Simulation summary

formula & space group & theory & result \\
\hline
Pd2IBr3 & Cc & HSE06+D3 & calculated smallest direct gap 1.91 eV; mass density 6.12 g/cm³; E_compound − E_competing phases 4 meV per atom \\
K2PdBr4Cl2 & I4/mmm & r²SCAN+rVV10 & net magnetic moment μ 0.00 μB per atom \\
Ho6Rh2Au & P-6 & DFT (r2SCAN) & formation energy from the elements -0.66 eV atom⁻¹ \\
V4SeS8I4 & P4/nmm & r²SCAN+rVV10 & largest atomic magnetic moment 1.31 Bohr magnetons; magnetization 0.00 T; energy by which FM order is favored over the best competing order -58 meV per magnetic atom \\